Simulation summary

Zinc substituting for copper (Zn(Cu)) in Co7Cu [Fm-3m, cubic] (substituted fraction x = 1/4) was studied in MACE-MPA-0 (machine-learned potential), where its substitution energy equals -0.18 eV.
The (010) surface of Ag2GeSSe2 [Cmc21] (7.1 Å film) was studied in DFT-PBEsol, where its E_vac − E_CBM equals 4.52 eV.
CrTe2I [C2/m, monoclinic] was studied in HISS, where its theoretical energy band gap equals 0.64 eV.
Within hybrid DFT (HSE06), GaGe2Bi(110) surface [I-42d, tetragonal] (t_film = 4.2 Å) is found to have a theoretical energy band gap of 0.00 eV.
Within DFT-PBEsol, Mn2GaGe(100) surface [I4mm, tetragonal] (t_film = 8.1 Å) (remark: doubtful) is found to have a near-Fermi-level density of states (DOS, window half-width ≈ 0.2 eV) of 0.611 states/eV per atom, a spin polarization around the Fermi energy of 26.44 % and a max. atomic spin moment m_s of 2.989 Bohr magnetons.
Within HSEsol, Be2HgZnS4(010) surface [Cm, monoclinic] (t_film = 3.7 Å) is found to have an ionisation energy of 7.16 eV.
A neutral nickel-on-germanium antisite defect (Ni(Ge)) in Mn2Ni3Ge [R-3m, rhombohedral] (vs. pure elements, 24 atoms/cell) was studied in DFT-PBEsol, where its E_form equals 1.07 eV.
Within DFT-PBEsol, Hf2Se3(010) surface [C2/c, monoclinic] (t_film = 22.3 Å) is found to have a theoretical energy band gap of 0.00 eV.
Within hybrid DFT (HSE06), a neutral indium vacancy (V(In)) (site 4 of 5) in In5AlN5As [P3m1, trigonal] (36-atom simulation cell) (remark: doubtful: a label or description may not fit the structure that was computed) is found to have a net spin magnetic moment per cell of 0.500 Bohr magnetons and a max. atomic spin moment m_s of 0.103 Bohr magnetons.
Within DFT (r2SCAN), lithium substituting for zinc (Li(Zn)) (site 2 of 3) in Ca2Zn4Ga3Al [P-4m2, tetragonal] (substituted fraction x = 1/16) is found to have a substitution energy of 0.22 eV.
A 2D slab of MnGeSe4 [P2/m, monoclinic] (2-layer stack) was studied in DFT (r2SCAN), where its near-Fermi-level density of states (DOS, window half-width ≈ 0.2 eV) equals 0.190 states/eV per atom, its spin polarization around the Fermi energy equals 6.34 % and its max. atomic spin moment m_s equals 3.207 Bohr magnetons.
Pd8Cu3(100) surface [C2/m, monoclinic] (t_film = 8.3 Å) was studied in OFR2, where its work function equals 4.89 eV.
Within hybrid DFT (HSE06), a neutral titanium-on-gallium antisite defect (Ti(Ga)) (next to 1 Hf and 8 Ti) in HfTi3Ga2 [Pmc2_1, orthorhombic] (24-atom simulation cell) is found to have a near-Fermi-level density of states (DOS, window half-width ≈ 0.4 eV) of 0.717 states/eV per atom.
Within vdW-DF-cx, a (001) surface slab of Ca2ScO3 (~10 Å thick ({110} of the parent cubic lattice), outermost Ca replaced by Sr) is found to have a work function of 3.23 eV.
GdCuO3(100) surface [Pnma, orthorhombic] (t_film = 9.4 Å) was studied in DFT (r2SCAN), where its surface energy σ equals 1.13 J m-2.
LaTiPt2Zn [I-4m2, tetragonal] was studied in DFT (r2SCAN), where its near-Fermi-level density of states (DOS, window half-width ≈ 0.2 eV) equals 1.012 states/eV per atom.
Within hybrid DFT (HSE06), RhCu(100) surface [I4_1/amd, tetragonal] (t_film = 11.1 Å) is found to have a near-Fermi-level density of states (DOS, window half-width ≈ 0.2 eV) of 0.628 states/eV per atom.
Within OFR2, CoPtCu5 [Cm, monoclinic] is found to have a near-Fermi-level density of states (DOS, window half-width ≈ 0.4 eV) of 0.491 states/eV per atom, a spin polarization around the Fermi energy of -32.15 % and a max. atomic spin moment m_s of 1.690 Bohr magnetons.
Within PBEsol+DMFT, MnZn2O3 [Cc] is found to have a largest lasting magnetic moment of any d shell in the paramagnetic regime of 4.814 Bohr magnetons and an instantaneous d-shell moment (maximum over sites) of 4.833 Bohr magnetons.
Within DFT-PBEsol, a neutral arsenic-on-aluminum antisite defect (As(Al)) (site 2 of 4) in In2Al2AsSb3 [Cm, monoclinic] (vs. pure elements, 48 atoms/cell) (remark: doubtful: it relaxed to a cell whose proportions differ from the given one's by over 8%) is found to have an E_form of 1.40 eV.
A sheet of RhBr3 [C2/m] (1 layer) was studied in rVV10, where its energy of cleavage equals 0.31 J m-2.
Sr2MgS3 [P-3m1] was studied in vdW-DF2, where its theoretical maximum gap around the Fermi energy equals 2.615 eV and its theoretical energy of the lowest unoccupied state relative to the highest occupied state equals 2.615 eV.
Mercury substituting for zinc (Hg(Zn)) in Fe2ZnAl [I4/mmm, tetragonal] (substituted fraction x = 1/9) was studied in DFT (r2SCAN), where its near-Fermi-level density of states (DOS, window half-width ≈ 0.4 eV) equals 0.561 states/eV per atom, its spin polarization around the Fermi energy equals -40.26 %, its net spin magnetic moment per cell equals 42.99 Bohr magnetons and its max. atomic spin moment m_s equals 2.568 Bohr magnetons.
Within DFT (r2SCAN), In2Al5GeSb6 [P1, triclinic] (close dopant pair) is found to have a length of lattice vector a of 7.617 angstrom, a b-axis length of 7.612 angstrom, a c-axis length of 15.83 angstrom and a minimum Ge–Ge separation of 4.192 angstrom.